tetragonal K2Li2HfTiN4 in I-42m was studied in PBEsol, where its ΔH_f equals -1.0 eV/atom. Within r2SCAN, cubic BaSrZrSnO6 in F-43m is found to have a ΔH_f of -3.0 eV/atom. Within LDA, orthorhombic Cd4SSeTe2 in Pmm2 is found to have a ΔH_f of -0.5 eV/atom. orthorhombic sodium triselenide (Na2Se3) in Cmc21 was studied in PET-OMat-S+D3(BJ) (machine-learned potential), where its ΔH_f equals -0.7 eV/atom.